Calculated properties

Task: estimate the PET-MAD-S 1.6 (machine-learned potential) result for Zr3TiC2Sn2 in P3m1.
Answer: volume 17 Å³/atom

Task: estimate the LAK result for ordered Zr0.75Ti0.25S2 in P-43m.
Answer: volume 21 Å³/atom

Task: estimate the r²SCAN+D3(BJ) result for Mo4S6TeSe in Pm.
Answer: volume 19 Å³/atom

Q: What does rev-vdW-DF2 give for Pd2AsTe3 in P-3m1?
A: The volume is 24 Å³/atom.